First-principles data

formula; method; ΔE relative to P6222 [meV/atom]
alpha-quartz SiO2; BKS (force field); -11.43